First-principles data

- 4-atom Pd cluster on CH3-terminated Si(111), with one CH3 per top-layer Si atom, lowest flat-lying form: r²SCAN+rVV10 (remark: an atom lies within the surface; the lowest form lies wholly beneath the top layer; the flat form isn't level) min. d(Pd–Pd), intracluster 2.85 angstrom, d_min(Si_surf) 2.36 angstrom, metal–support adhesion energy of the whole cluster, with the free cluster held in its adsorbed shape (positive if bound) 10.83 eV
- a 6-atom Pd cluster on bare RuAl(110), lowest flat-lying form: PBEsol min. d(Pd–Pd), intracluster 2.72 angstrom, d_min(Al_surf) 2.43 angstrom, Σq_Bader over the cluster atoms -3.02 e, net Hirshfeld spin moment of the cluster 0.0 μ_B, metal–support adhesion energy of the whole cluster, with the free cluster held in its adsorbed shape (positive if bound) 17.74 eV